Task: estimate the transition-state theory on optB88-vdW//r2SCAN+rVV10 (no better than guessing on published processes) result for the initial uptake of Mo(CO)6 with no inhibitor on pristine Mo(110) compared to a-SiO₂ with a surface OH density of 4.1 per nm² (precursor supplied at 10 Pa) (remark: r2SCAN+rVV10 missed its lab check on sticking probabilities; first steps on ideal surfaces, not a film's selectivity; one patch of a glass that a learned potential made; the slab has a lower form; this approach missed its lab check on selectivity; uptake on Mo(110) may be too high).
Answer: log10[uptake rate on Mo(110) / uptake rate on SiO₂] at 150 °C 7.1, log10[uptake rate on Mo(110) / uptake rate on SiO₂] at 250 °C 6.6 and log10[uptake rate on Mo(110) / uptake rate on SiO₂] at 350 °C 6.2